First-principles data

## IrCoPbO6 (P312, #149)
MACE-MPA-0 (machine-learned potential) results
average volume per atom: 12.8 Å³/atom